1. strontium gallium tantalate (Sr2GaTaO6) (space group I4/m, no. 87): r²SCANh net spin moment 0.00 μB per atom